Calculated properties

rhombohedral Bi2Se3 (R-3m, #166), Se-site Cl (Cl_{Se}) (6-fold site), substituted fraction x = 1/21
functional: r2SCAN+D3(BJ)
lattice constant a: 4.182 Å
lattice constant c: 28.96 Å
mean distance from the doped site to its 6 nearest neighbours: 3.158 Å
change in volume per atom: 0.747 %

ScNiAlO4 (Imma), neutral Ni vacancy, 28-atom cell, from the pure elements
functional: r2SCAN+rVV10
remark: not the ground state
defect formation energy: 3.52 eV

RbMgSbBr6 (P312), (11-20) surface, 10.6 Å film
functional: hybrid DFT (HSE06)
calculated band gap: 3.64 eV

monoclinic Al2AsGa2Sb3 (Pm, #6)
functional: hybrid DFT (HSE06)
calculated widest gap near the Fermi level: 1.075 eV
calculated gap between filled and empty levels: 1.075 eV

MgNiSc, film with its surfaces parallel to the (001) planes, roughly 8 angstroms thick, using the ordered phase's crystallographic axes, outermost magnesium atoms replaced by indium
functional: hybrid DFT (HSE06)
calculated band gap: 0.00 eV

rhombohedral HgS3Zn2 (R3m, #160), Zn-site Cu (Cu_{Zn}) (site 1 of 2), substituted fraction x = 1/8
functional: DFT (r2SCAN)
substitution energy: 1.75 eV

cubic FeMnSi2 (Fm-3m, #225), Si-site In (In_{Si}), substituted fraction x = 1/16
functional: DFT (PBEsol)
remark: doubtful
net spin moment of the cell: 2.341 μB
largest spin moment on one atom: 0.202 μB

monoclinic AsAuTe (Cm, #8), (010) facet, film thickness 10.0 Å
functional: hybrid DFT (HSE06)
calculated band gap: 0.00 eV